Calculated properties

r2SCAN run on Al2 Cu1 Ni1 Pt2 Ti2 [P-4m2, tetragonal], Ga_Cu defect, 1/4 substitution finished: substitution energy = 0.33 eV
PBEsol run on LaRh6Ge3As [P-6m2], Pb substituting for Ge, 1 in 9 finished: substitution energy = 1.97 eV
PET-OMat-S (machine-learned potential) run on Al1 Co2 U2 [P4/mbm, tetragonal], Fe_Co defect, 1/12 substitution finished: substitution energy = 0.14 eV
HSE06 run on Cu2ZnGeTe4 [I-42m], Re substituting for Ge, 1 in 5 (remark: doubtful: it includes the strain energy of another functional's geometry) finished: substitution energy = 2.74 eV
r²SCAN+D3(BJ)-ATM run on Hf3Ta4NbC8 [Cm], N substituting for C (site 2 of 8), 1 in 24 finished: substitution energy = -1.53 eV
r2SCAN run on Al5 Pd1 Zr1 [P4/mmm, tetragonal], Zn_Al defect (11-fold site), 1/20 substitution finished: substitution energy = -0.04 eV
rev-vdW-DF2 run on ditantalum nitride [P-31m, trigonal], F_N defect (site 1 of 2), 1/9 substitution (remark: doubtful: it includes the strain energy of another functional's geometry) finished: substitution energy = 3.57 eV
LDA run on delta-Al3Ni2, Pt_Ni defect, 1/12 substitution (remark: doubtful: it includes the strain energy of another functional's geometry) finished: substitution energy = -0.76 eV
PBEsol run on In1 Mg14 Sn1 [P4/mmm, tetragonal], Cd_Mg defect (site 2 of 5), 1/28 substitution finished: substitution energy = -0.30 eV
mBEEF run on ordered Ta0.5Nb0.5Mo3 [P4/mmm, tetragonal], W_Nb defect, 1/4 substitution (remark: doubtful: it includes the strain energy of another functional's geometry) finished: substitution energy = 0.21 eV
PBEsol run on zincblende cadmium selenide, Pb_Cd defect, 1/16 substitution finished: substitution energy = 0.82 eV
MACE-MPA-0 (machine-learned potential) run on Co4 Ir2 Ta1 Ti1 [P4mm, tetragonal], Fe_Ir defect, 1/8 substitution finished: substitution energy = 0.59 eV
r2SCAN run on chalcopyrite AgGaSe2 [I-42d], Cd substituting for Ag, 1 in 10 finished: substitution energy = 0.31 eV
HSE06 run on orthorhombic zinc silicon nitride, Sb_Zn defect, 1/8 substitution finished: substitution energy = 5.79 eV
r2SCAN run on Ga3Al2P3Sb2 [Cm], S substituting for P (site 2 of 2), 1 in 9 finished: substitution energy = 0.43 eV
MACE-MPA-0 (machine-learned potential) run on L12 MnNi3 [Pm-3m, cubic], Nb_Ni defect, 1/24 substitution finished: substitution energy = 0.39 eV
PBEsol run on ordered Ru2ZnSn0.5Ge0.5 [P4/mmm, tetragonal], Mg_Sn defect, 1/4 substitution finished: substitution energy = 0.73 eV
SevenNet-l3i5+D3(BJ) (machine-learned potential) run on TiO2-II, K substituting for Ti, 1 in 8 finished: substitution energy = 10.56 eV
OFR2 run on NbMnPd2 [P4/mmm], Mo substituting for Nb, 1 in 8 (remark: doubtful: it includes the strain energy of another functional's geometry) finished: substitution energy = 1.06 eV
HSE06 run on scandium oxyfluoride [P41212, tetragonal], S_O defect, 1/16 substitution finished: substitution energy = 4.09 eV
r²SCAN+rVV10 run on Cu1 La2 Pt4 Si3 [C222, orthorhombic], Ru_Pt defect (site 1 of 3), 1/12 substitution (remark: doubtful: it includes the strain energy of another functional's geometry) finished: substitution energy = 0.32 eV
LDA run on Cu2 Li1 Se4 Ta1 [P-42m, tetragonal], As_Se defect, 1/16 substitution (remark: doubtful: it includes the strain energy of another functional's geometry) finished: substitution energy = 2.03 eV
r2SCAN run on magnesium orthovanadate [Cmce, orthorhombic], Pt_V defect, 1/4 substitution finished: substitution energy = 10.89 eV
PBEsol run on Ta2MoN3 [P-6m2], C substituting for N (next to 6 Ta), 1 in 12 finished: substitution energy = 1.02 eV